First-principles data

C14 Fe2Hf (P63/mmc, hexagonal)
functional: DFT (r2SCAN)
density: 11.06 g/cm³
energy above competing phases: 12 meV/atom
cohesive energy: 5.47 eV/atom
states at Fermi level: 0.52 per eV per atom

InNaP2Se6 (P-31c, trigonal)
functional: DFT (r2SCAN)
density: 4.20 g/cm³
energy above competing phases: -25 meV/atom
cohesive energy: 3.07 eV/atom

Au2SrGeSe4 (I222, orthorhombic)
functional: r2SCAN+rVV10
density: 6.84 g/cm³
energy above competing phases: 33 meV/atom
cohesive energy: 3.76 eV/atom

BaGdCl5 (C2/c)
functional: r2SCAN+rVV10
density: 4.37 g/cm³
energy above competing phases: -6 meV/atom
cohesive energy: 4.72 eV/atom